DFT results

rev-vdW-DF2 gives SiHCl2/Ni(111) (remark: some starts fell apart, so it may be short-lived) a minimum bond length from adsorbed-species chlorine to surface nickel of 2.42 Å, a minimum bond length from adsorbed-species silicon to surface nickel of 2.19 Å, a d(Cl–Si) in the adsorbate of 2.19 Å and a d(Si–H) in the adsorbate of 1.49 Å.

rev-vdW-DF2 predicts that PCl3 on clean NiSi(010) (Pnma setting, b the shortest axis) (non-dissociative adsorption, θ = 0.89 nm⁻²) (remark: may include a relaxation of the slab itself; the thin slab distorts; the surface is metastable, as it has a lower form; at best metastable, as a reacted form is lower in r2SCAN+rVV10) has a min. d(Cl–Ni), adsorbate Cl to surface Ni of 2.26 Å.

rev-vdW-DF2 gives Si2Cl6 adsorbed on Ni-terminated δ-Ni2Si(100) (axes b < a < c) a minimum bond length from adsorbed-species chlorine to surface nickel of 2.32 Å, a r_max(Cl–Si), adsorbate-internal bonds of 2.09 Å and an intra-adsorbate Si–Si bond length of 2.37 Å.